| Compound | Symmetry | Case | Functional | Remark | Result |
|---|---|---|---|---|---|
| sodium manganese tin selenide (Na2MnSnSe4) | P-4 | neutral point defect Na_{Mn}, supercell size: 32 atoms | B1WC | - | calculated widest band gap in the vicinity of the Fermi level 1.118 eV; calculated E_LUMO − E_HOMO 1.086 eV; net spin magnetisation per cell 4 μB; highest spin moment of any atom 4.375 μB |
| V (vanadium) | Im-3m | point defect Co_{V}, 1 of 32 replaced | hybrid DFT (HSE06) | - | density of electronic states g(E) within roughly 0.4 eV on either side of the Fermi level 1.141 states/eV per atom |
| hexagonal zinc telluride | P6_3mc | point defect Cr_{Zn}, 1 of 18 replaced | DFT (r2SCAN) | - | a-axis lattice constant 4.311 Å; unit-cell parameter c 7.134 Å; avg. dopant–NN distance (4 neighbors) 2.706 Å; change in average atomic volume 0.417 % |
| titanium tin platinum selenide (TiSnPt2Se8) | Cm | freestanding sheet, thickness 1 layer | HSE06+D3 | - | cleavage energy Ecl 0.25 J/m² |
| NaCdSbS3 | C2/c | (110) surface, 8.5 Å thick layer | SOGGA | - | conduction band minimum below the vacuum level 4.22 eV |
| tin silicide (Sn3Si4) | C2/m | neutral point defect Sn_{Si} (site 4 of 4), supercell of 42 atoms, under silicon-rich conditions | DFT (r2SCAN) | - | E_form -0.81 eV |
| yttrium rhodium phosphide (YRh3P) | I4mm | (100) surface, 5.9 Å thick layer | DFT (PBEsol) | - | surface energy σ 1.95 J/m² |
| WPt3 intermetallic | Pmmn | - | DFT (r2SCAN) | - | density of electronic states g(E) within roughly 0.4 eV on either side of the Fermi level 0.548 states/eV per atom |
| Sn2SiGe2 | Cm | point defect P_{Ge} (next to 1 Ge, 1 Si and 2 Sn), P doping level: 25% | HISS | - | density of electronic states g(E) within roughly 0.4 eV on either side of the Fermi level 0.181 states/eV per atom |
| LaRuAsO | P4/nmm | point defect Zr_{La}, Zr doping level: 12.5% | HISS | - | density of electronic states g(E) within roughly 0.4 eV on either side of the Fermi level 0.144 states/eV per atom |
| GaSb | R-3m | (0001) surface, 14.2 Å film | PET-MAD-S 1.6 (machine-learned potential) | - | surface energy σ 0.65 J/m² |
| MgZr5Zn4 | P4/mmm | (101) surface, 13.0 Å film | AM05 | - | workfunction 3.17 eV |
| BaMg5Au2 intermetallic | Immm | (010) surface, 12.4 Å thick layer | DFT (PBEsol) | - | workfunction 3.16 eV |
| SrHgSn intermetallic | Cmc2_1 | neutral point defect Vac_{Sr}, 24 atoms per supercell, pure elements as reference | hybrid DFT (HSE06) | doubtful: it includes the strain energy of another functional's geometry | E_form 2.40 eV |
| zirconium palladium silicide (ZrPdSi) | Pnma | neutral point defect Vac_{Si}, 24 atoms per supercell, pure elements as reference | r2SCAN+SOC | doubtful: it includes the strain energy of another functional's geometry | E_form 3.47 eV |
| ScGe (scandium monogermanide) | Pnma | (001) surface, 5.4 Å thick layer | WC | - | workfunction 3.16 eV |
| MgZn2S2Se | Imm2 | (100) surface, 5.8 Å thick layer | DFT (r2SCAN) | - | conduction band minimum below the vacuum level 3.23 eV |
| calcium copper sulfide (CaCu3S3) | R-3 | point defect Pb_{Ca}, 1 of 4 replaced | DFT (PBEsol) | - | density of electronic states g(E) within roughly 0.4 eV on either side of the Fermi level 0.585 states/eV per atom |
| Ni6In2N | Fm-3m | neutral Ni vacancy, 36-atom cell | hybrid DFT (HSE06) | doubtful: the average over energy may be far from the value at the Fermi level itself, and can even change the other way | density of electronic states g(E) within roughly 0.4 eV on either side of the Fermi level 0.330 states/eV per atom |
| GaAl4NAs4 | Cm | point defect Se_{As} (site 1 of 4), 1 of 20 replaced | DFT (r2SCAN) | - | energy of substitution 0.04 eV |
| BeAg2SiSe4 | I-4 | point defect Zn_{Ag} (site 1 of 2), 1 of 10 replaced | DFT (r2SCAN) | - | a-axis lattice constant 5.880 Å; unit-cell parameter c 10.38 Å; avg. dopant–NN distance (4 neighbors) 2.519 Å; change in average atomic volume 0.424 % |
| SrY2Al9 intermetallic | R-3m | point defect Ba_{Sr}, 1 of 4 replaced | DFT (LDA) | doubtful: it includes the strain energy of another functional's geometry | energy of substitution 0.00 eV |
| Ni2Au3CuSn6 intermetallic | P-31m | (11-20) surface, 7.2 Å thick layer | DFT (r2SCAN) | - | density of electronic states g(E) within roughly 0.2 eV on either side of the Fermi level 0.521 states/eV per atom |
| Cu2CdSiS2Se2 | Fmm2 | (110) surface, 5.5 Å thick layer | DFT (r2SCAN) | - | surface energy σ 0.46 J/m² |